At the PBEsol level, wurtzite AlN with Fe on 4.17% of the cation sites (stress-free, one quasi-random Al46Fe2N48 cell, single domain) (remark: not checked against measurements) shows a C11 of 370 GPa, a C12 of 137 GPa, a C13 of 110 GPa, a C33 of 348 GPa and a C44 of 107 GPa.
According to r²SCAN-D4//ωB97X-D3(BJ), gaseous TaF5(thf) (name: pentafluoro(tetrahydrofuran)tantalum) (remark: not checked against measurements) has a vertical ionization potential of 10.86 eV, an adiabatic IE to a weakly bound cationic complex of fragments of 9.86 eV, an adiabatic EA of 0.10 eV and a vertical detachment energy (VDE) of the anion of 1.01 eV.
At the r²SCAN-D4//PBE0-D3(BJ) level, the gas-phase reaction ZrCl(NH2)3 → ZrCl(NH2)2 + NH2 (remark: not checked against measurements) shows a bond dissociation enthalpy at 298 K of 398.4 kJ/mol.
At the CCSD(T)//ωB97X-D3(BJ) level, O⁻ production by DEA to gas-phase NbOF with NbF as the neutral fragment (remark: not checked against measurements; some of this molecule's thresholds have a large triples correction) shows a reaction threshold energy from thermochemistry at 0 K of 6.23 eV.